{"formula": "low-density a-InGaZnO4 (ρ = 5.24 g/cm³)", "case": "In atom (bonded to 6 O at 2.04 to 2.44 Å), defect-free, quenched sample 4", "xc": "DFT-r2SCAN", "remark": "such values missed their lab check, which had only other elements; a learned potential made the glass; the sign means little, as η is near 1", "C_Q(¹¹⁵In) [MHz]": 336, "electric field gradient asymmetry parameter": 0.91}
{"formula": "non-crystalline In-Ga oxide of metal composition In:Ga = 1:1", "case": "In atom (bonded to 6 O; 2.88 Å from the defect) at interstitial H (charge +1; as a hydroxyl; nearest metals In at 2.7 Å, In at 2.7 Å, Ga at 2.8 Å, In at 2.8 Å and In at 2.9 Å)", "xc": "LAK on r²SCAN geometries", "remark": "such values missed their lab check, which had only other elements; a learned potential made the glass; includes a lasting rearrangement of the glass", "C_Q(¹¹⁵In) [MHz]": -175}
{"formula": "amorphous phase of In-Ga-Zn-O with 3:1:2 cation stoichiometry", "case": "In atom (bonded to 5 O; 2.74 Å from the defect) at interstitial H (charge -1; as a hydroxyl; nearest metals Ga at 2.3 Å, In at 2.7 Å, In at 2.7 Å, Zn at 3.1 Å and In at 3.2 Å)", "xc": "LAK on r²SCAN geometries", "remark": "such values missed their lab check, which had only other elements; a learned potential made the glass; metals trap two of the electrons, and in HSE06 such forms are almost never as stable as charge +1; includes a lasting rearrangement of the glass", "C_Q(¹¹⁵In) [MHz]": -190}
{"formula": "amorphous phase of In-Ga-Zn-O with 4:1:1 cation stoichiometry", "case": "In atom (bonded to 6 O at 2.12 to 2.32 Å), defect-free, quenched sample 4", "xc": "r²SCAN with semicore states", "remark": "such values missed their lab check, which had only other elements; a learned potential made the glass", "C_Q(¹¹⁵In) [MHz]": 244}
{"formula": "amorphous In-Ga oxide (In:Ga = 3:1)", "case": "In atom (bonded to 5 O at 2.08 to 2.22 Å), defect-free, quenched sample 2", "xc": "DFT-r2SCAN", "remark": "such values missed their lab check, which had only other elements; a learned potential made the glass", "C_Q(¹¹⁵In) [MHz]": 148, "electric field gradient asymmetry parameter": 0.21}
{"formula": "amorphous phase of In-Ga-Zn-O with 3:1:1 cation stoichiometry", "case": "In atom (bonded to 4 O at 2.01 to 2.13 Å), defect-free, quenched sample 2", "xc": "r²SCAN with semicore states", "remark": "such values missed their lab check, which had only other elements; a learned potential made the glass", "C_Q(¹¹⁵In) [MHz]": 203}
{"formula": "non-crystalline In-Zn oxide of metal composition In:Zn = 1:3", "case": "In atom (bonded to 6 O at 2.08 to 2.33 Å), defect-free, quenched sample 3", "xc": "HSE06 on r²SCAN geometries", "remark": "such values missed their lab check, which had only other elements; a learned potential made the glass", "C_Q(¹¹⁵In) [MHz]": 189}
{"formula": "amorphous phase of In-Ga-Zn-O with 2:1:1 cation stoichiometry", "case": "In atom (bonded to 6 O at 2.10 to 2.40 Å), defect-free, quenched sample 4", "xc": "r²SCAN with semicore states", "remark": "such values missed their lab check, which had only other elements; a learned potential made the glass", "C_Q(¹¹⁵In) [MHz]": -82}
{"formula": "amorphous phase of In-Ga-Zn-O with 2:2:1 cation stoichiometry", "case": "In atom (bonded to 5 O at 2.04 to 2.19 Å), defect-free, quenched sample 6", "xc": "DFT-r2SCAN", "remark": "such values missed their lab check, which had only other elements; a learned potential made the glass; the sign means little, as η is near 1", "C_Q(¹¹⁵In) [MHz]": -227, "electric field gradient asymmetry parameter": 0.92}
{"formula": "amorphous phase of In-Ga-Zn-O with 5:1:6 cation stoichiometry", "case": "In atom (neighbours O at 2.13, 2.19, 2.23, 2.26 and 2.32 Å; H at 1.87 Å; nearest metal In at 3.29 Å; 1.87 Å from the defect) at interstitial H (charge -1; as H on metal; nearest metals In at 1.9 Å, In at 1.9 Å, In at 2.8 Å, Zn at 3.0 Å and Zn at 3.2 Å)", "xc": "DFT-r2SCAN", "remark": "such values missed their lab check, which had only other elements; a learned potential made the glass; usually not the lowest form at this charge; the sign means little, as η is near 1", "C_Q(¹¹⁵In) [MHz]": 165, "electric field gradient asymmetry parameter": 0.89}
{"formula": "non-crystalline In-Zn oxide of metal composition In:Zn = 1:5", "case": "In atom (with a share of the trapped electrons; neighbours O at 2.09, 2.19 and 2.22 Å; nearest metal Zn at 2.75 Å; 2.31 Å from the defect) at interstitial H (charge -1; as a hydroxyl; nearest metals In at 2.3 Å, Zn at 2.4 Å, Zn at 2.5 Å, Zn at 2.5 Å and Zn at 2.6 Å)", "xc": "DFT-r2SCAN", "remark": "such values missed their lab check, which had only other elements; a learned potential made the glass; metals trap two of the electrons, and in HSE06 such forms are almost never as stable as charge +1", "C_Q(¹¹⁵In) [MHz]": -304, "electric field gradient asymmetry parameter": 0.21}
{"formula": "amorphous In2O3", "case": "In atom (bonded to 5 O; 3.97 Å from the defect) at an O vacancy holding one H (charge +1; as H on metal; the missing O was bonded to 3 In; nearest metals In at 2.1 Å, In at 2.3 Å, In at 3.1 Å, In at 3.7 Å and In at 3.9 Å)", "xc": "LAK on r²SCAN geometries", "remark": "such values missed their lab check, which had only other elements; a learned potential made the glass; includes a lasting rearrangement of the glass", "C_Q(¹¹⁵In) [MHz]": 281}
{"formula": "amorphous In-Ga-Zn oxide (In:Ga:Zn = 1:1:2)", "case": "In atom (bonded to 5 O; 3.91 Å from the defect) at interstitial H (charge -1; as H on metal; nearest metals Zn at 1.6 Å, Zn at 1.9 Å, Zn at 2.6 Å, Ga at 2.8 Å and Zn at 3.2 Å)", "xc": "HSE06 on r²SCAN geometries", "remark": "such values missed their lab check, which had only other elements; a learned potential made the glass; usually not the lowest form at this charge", "C_Q(¹¹⁵In) [MHz]": -124}
{"formula": "amorphous phase of In-Ga-Zn-O with 10:1:1 cation stoichiometry", "case": "In atom (bonded to 6 O at 2.10 to 2.59 Å), defect-free, quenched sample 2", "xc": "r²SCAN with semicore states", "remark": "such values missed their lab check, which had only other elements; a learned potential made the glass", "C_Q(¹¹⁵In) [MHz]": -259}
{"formula": "amorphous In-Zn oxide (In:Zn = 1:1)", "case": "In atom (bonded to 5 O; 2.13 Å from the defect) at an O vacancy (charge +2; the missing O was bonded to 3 In and 1 Zn; nearest metals In at 2.1 Å, Zn at 2.5 Å, In at 2.6 Å, In at 2.6 Å and In at 3.5 Å)", "xc": "LAK on r²SCAN geometries", "remark": "such values missed their lab check, which had only other elements; a learned potential made the glass; includes a lasting rearrangement of the glass", "C_Q(¹¹⁵In) [MHz]": 151}
{"formula": "amorphous In-Ga-Zn oxide (In:Ga:Zn = 2:1:2)", "case": "In atom (bonded to 6 O at 2.07 to 2.51 Å), defect-free, quenched sample 2", "xc": "HSE06 on r²SCAN geometries", "remark": "such values missed their lab check, which had only other elements; a learned potential made the glass", "C_Q(¹¹⁵In) [MHz]": -317}
{"formula": "non-crystalline In-Zn oxide of metal composition In:Zn = 1:2", "case": "In atom (bonded to 6 O; 3.99 Å from the defect) at an O vacancy holding two H (charge +2; as one H on metal and a hydroxyl; the missing O was bonded to 2 In and 2 Zn; nearest metals Zn at 2.0 Å, In at 2.1 Å, In at 2.6 Å, Zn at 3.0 Å and Zn at 3.0 Å)", "xc": "LAK on r²SCAN geometries", "remark": "such values missed their lab check, which had only other elements; a learned potential made the glass", "C_Q(¹¹⁵In) [MHz]": -169}
{"formula": "amorphous In-Zn oxide (In:Zn = 2:1)", "case": "In atom (bonded to 6 O; 3.96 Å from the defect) at interstitial H (charge +1; as a hydroxyl; nearest metals In at 2.6 Å, Zn at 2.6 Å, In at 2.7 Å, In at 3.1 Å and In at 3.2 Å)", "xc": "DFT-r2SCAN", "remark": "such values missed their lab check, which had only other elements; a learned potential made the glass; includes a lasting rearrangement of the glass", "C_Q(¹¹⁵In) [MHz]": -240, "electric field gradient asymmetry parameter": 0.85}
{"formula": "amorphous phase of In-Ga-Zn-O with 4:2:3 cation stoichiometry", "case": "In atom (bonded to 5 O; to 6 O without the defect; 2.56 Å from the defect) at an O vacancy (charge +2; the missing O was bonded to 2 In, 1 Ga and 1 Zn; nearest metals Zn at 1.8 Å, Ga at 2.5 Å, In at 2.6 Å, In at 2.7 Å and Zn at 3.5 Å)", "xc": "HSE06 on r²SCAN geometries", "remark": "such values missed their lab check, which had only other elements; a learned potential made the glass; the structure isn't a minimum in HSE06", "C_Q(¹¹⁵In) [MHz]": -221}
{"formula": "amorphous In-Ga-Zn oxide (In:Ga:Zn = 1:3:2)", "case": "In atom (bonded to 5 O at 2.09 to 2.18 Å), defect-free, quenched sample 4", "xc": "DFT-r2SCAN", "remark": "such values missed their lab check, which had only other elements; a learned potential made the glass", "C_Q(¹¹⁵In) [MHz]": -231, "electric field gradient asymmetry parameter": 0.35}
{"formula": "amorphous In-Zn oxide (In:Zn = 5:1)", "case": "In atom (bonded to 6 O; to 5 O without the defect; 2.92 Å from the defect) at interstitial H (charge -1; as a hydroxyl; nearest metals Zn at 2.5 Å, In at 2.6 Å, In at 2.8 Å, In at 2.9 Å and In at 2.9 Å)", "xc": "LAK on r²SCAN geometries", "remark": "such values missed their lab check, which had only other elements; a learned potential made the glass; it may ionize in a larger cell; metals trap two of the electrons, and in HSE06 such forms are almost never as stable as charge +1; includes a lasting rearrangement of the glass", "C_Q(¹¹⁵In) [MHz]": -196}
{"formula": "amorphous phase of In-Ga-Zn-O with 2:1:3 cation stoichiometry", "case": "In atom (with a share of the trapped electrons; neighbours O at 2.11, 2.13 and 2.17 Å; nearest metal Zn at 2.63 Å; 1.23 Å from the defect) at an O vacancy (charge 0; the missing O was bonded to 1 In and 2 Zn; nearest metals In at 1.2 Å, Zn at 2.3 Å, Zn at 2.4 Å, In at 3.0 Å and Zn at 3.1 Å)", "xc": "HSE06 on r²SCAN geometries", "remark": "such values missed their lab check, which had only other elements; a learned potential made the glass; includes a lasting rearrangement of the glass; the sign means little, as η is near 1", "C_Q(¹¹⁵In) [MHz]": -192, "electric field gradient asymmetry parameter": 0.92}
{"formula": "amorphous phase of In-Ga-Zn-O with 1:4:1 cation stoichiometry", "case": "In atom (bonded to 6 O at 2.08 to 2.25 Å), defect-free, quenched sample 2", "xc": "HSE06 on r²SCAN geometries", "remark": "such values missed their lab check, which had only other elements; a learned potential made the glass", "C_Q(¹¹⁵In) [MHz]": 163}
{"formula": "amorphous In-Ga-Zn oxide (In:Ga:Zn = 2:3:1)", "case": "In atom (bonded to 6 O; 3.26 Å from the defect) at interstitial H (charge -1; as a hydroxyl; nearest metals Ga at 2.5 Å, In at 2.5 Å, Ga at 2.6 Å, Ga at 3.0 Å and Ga at 3.0 Å)", "xc": "HSE06 on r²SCAN geometries", "remark": "such values missed their lab check, which had only other elements; a learned potential made the glass; it may ionize in a larger cell; metals trap two of the electrons, and in HSE06 such forms are almost never as stable as charge +1", "C_Q(¹¹⁵In) [MHz]": 170}
{"formula": "non-crystalline In-Ga oxide of metal composition In:Ga = 2:1", "case": "In atom (bonded to 5 O; 2.11 Å from the defect) at an O vacancy (charge +2; the missing O was bonded to 3 In and 1 Ga; nearest metals In at 2.1 Å, Ga at 2.1 Å, In at 2.4 Å, In at 2.7 Å and Ga at 3.1 Å)", "xc": "LAK on r²SCAN geometries", "remark": "such values missed their lab check, which had only other elements; a learned potential made the glass", "C_Q(¹¹⁵In) [MHz]": 340}
{"formula": "non-crystalline In-Ga oxide of metal composition In:Ga = 1:2", "case": "In atom (with a share of the trapped electrons; neighbours O at 2.13, 2.24 and 2.28 Å; nearest metal In at 2.94 Å; 1.91 Å from the defect) at an O vacancy (charge 0; the missing O was bonded to 4 In; nearest metals In at 1.9 Å, In at 2.1 Å, In at 2.2 Å, Ga at 3.3 Å and In at 3.6 Å)", "xc": "DFT-r2SCAN", "remark": "such values missed their lab check, which had only other elements; a learned potential made the glass", "C_Q(¹¹⁵In) [MHz]": -258, "electric field gradient asymmetry parameter": 0.66}